First-principles data

crystal, method, remark, result
a single Ni adatom on two layers of pseudomorphic Ni on Cu(111), transition-state theory on RPBE with PBEsol's prefactor, "not checked against measurements; the added element's arrangement is assumed; only a scale, as the barrier is under 3 kT", jump rate per path along the easiest diffusion direction at 100 °C 1.9e+11 s⁻¹; jump rate per path along the easiest diffusion direction at 250 °C 4e+11 s⁻¹; jump rate per path along the easiest diffusion direction at 400 °C 6.2e+11 s⁻¹
lone Ru adatom on an Cr-doped Ru(0001) surface (1/4 of top-layer sites substituted), transition-state theory on PBEsol, not checked against measurements; functionals disagree on its spin; the added element's arrangement is assumed, jump rate per path along the easiest diffusion direction at 25 °C 0.00037 s⁻¹; jump rate per path along the easiest diffusion direction at 100 °C 0.57 s⁻¹; jump rate per path along the easiest diffusion direction at 250 °C 2500 s⁻¹; jump rate per path along the easiest diffusion direction at 400 °C 250000 s⁻¹